Computed values

* intermetallic Nb₆OsAl (100) in Pm3̄, #200: r²SCAN adsorption energy of intact H₂O (r²SCAN) -1.00 eV
* HfCu2 in P6/mmm, (10-11) surface: r²SCAN adsorption energy of intact H₂O (r²SCAN) -0.93 eV
* Ta₄GeB (001) in P4/nbm, #125: r²SCAN adsorption energy of intact H₂O (r²SCAN) -0.73 eV
* Ni4Pt5 in I4/mmm, (301) surface: r²SCAN adsorption energy of intact H₂O (r²SCAN) -0.69 eV